DFT results

Formula & Space group & Functional & Result \\
\hline
Cs$_{3}$ScNp$_{2}$Se$_{6}$ & C2/m & r2SCAN+rVV10 & magnetisation 0.24 T \\
LaPu$_{2}$O$_{6}$ & Cm & r2SCAN+U & magnetisation 0.66 T \\
Ba8InGa2 & Imm2 & DFT-r2SCAN & magnetisation 0.028 T; spin polarisation at Fermi level 69 % \\
Y$_{2}$Co$_{2}$Ga & Immm & DFT-r2SCAN & magnetisation 0.29 T; spin polarisation at Fermi level 21 % \\
Th3PN6 & Cmc21 & DFT-r2SCAN & magnetisation 0.051 T; spin polarisation at Fermi level -40 % \\
CrMnPd$_{14}$ & P4/mmm & DFT-r2SCAN & magnetisation 0.18 T; spin polarisation at Fermi level -46 % \\
Cs2CrCl6 & P63mc & r2SCAN+U+rVV10 & magnetisation 0.092 T \\
EuNiIn$_{2}$ & Cmcm & DFT-r2SCAN & magnetisation 0.94 T; spin polarisation at Fermi level 48 % \\
La$_{10}$Sn$_{3}$Sb$_{3}$ & P$\bar{6}$2m & DFT-r2SCAN & magnetisation 0.14 T; spin polarisation at Fermi level -7 % \\
NaGdCu2F8 & I422 & DFT-r2SCAN & magnetisation 0.39 T \\
La$_{2}$MnSi & Amm2 & DFT-r2SCAN & magnetisation 0.32 T; spin polarisation at Fermi level -58 % \\
Ba$_{3}$Y$_{2}$ReO$_{9}$ & P$\bar{3}$m1 & DFT-r2SCAN & magnetisation 0.050 T; spin polarisation at Fermi level 100 % \\
PuTiF$_{7}$ & P2$_{1}$ & DFT-r2SCAN & magnetisation 0.43 T \\
TiRhSr3O7 & No. 107 & DFT-r2SCAN & magnetisation 0.082 T; spin polarisation at Fermi level -91 % \\
Mn3(P2O7)2 & P1 & r2SCAN+U & magnetisation 0.52 T \\
V$_{2}$RuPd$_{6}$ & C2/m & DFT-r2SCAN & magnetisation 0.17 T; spin polarisation at Fermi level 45 % \\